First-principles data

## orthorhombic CoNi₂ (space group Cmcm, orthorhombic)
DFT (PBEsol) results
net magnetization: 0.99 μB per atom